1. CuY₂Si₃ (Fmmm): r²SCAN imaginary part of the interband dielectric function at 0.5 eV 45, imaginary part of the interband dielectric function at 0.75 eV 15, imaginary part of the interband dielectric function at 1 eV 12, imaginary part of the interband dielectric function at 1.25 eV 16, imaginary part of the interband dielectric function at 1.5 eV 20, imaginary part of the interband dielectric function at 2 eV 27
2. Sc₆ZnSe₃S₂ (C2/m): r²SCAN volume per atom 19 Å^3/atom